1. YLa2SbP (Pmc21, no. 26): r2SCAN meta-GGA formation enthalpy -1.31 eV/atom
2. WMo3S2Te6 (Imm2), +1% biaxial strain in the (010) plane: r2SCAN+rVV10 longest Mo bond length in the first coordination shell 2.745 angstrom, out-of-plane strain ε_⊥ for the (010) orientation -0.525 %
3. Au6Pd2Cr (C2/m, no. 12): r2SCAN meta-GGA density of electronic states g(E) within roughly 0.2 eV on either side of the Fermi level 0.398 states/eV per atom, spin polarization near the Fermi level 25.13 %, largest on-site spin moment 3.767 μ_B
4. IrMo3Ta4 (Pmmm, no. 47), (001) in-plane biaxial strain of +0.8%: HSE06 hybrid DFT density of electronic states g(E) within roughly 0.2 eV on either side of the Fermi level 0.471 states/eV per atom, energy relative to the unstrained structure 2.732 meV per atom, average of the two in-plane principal stresses (tension taken as positive) 2.986 GPa
5. GaRuMg (Amm2, no. 38): HSE06 hybrid DFT density of electronic states g(E) within roughly 0.2 eV on either side of the Fermi level 0.269 states/eV per atom
6. Ba4Bi2S (I4/mmm): DFT (PBEsol) direction-averaged hole mass m_h (harmonic mean) 0.423 m₀
7. bismuth antimonate (I41/amd, no. 141): DSH calculated E_gap 4.25 eV
8. NiCo6Fe2Sc3 (R-3m, no. 166): r2SCAN meta-GGA (remark: doubtful) atomic volume 13.4 Å³/atom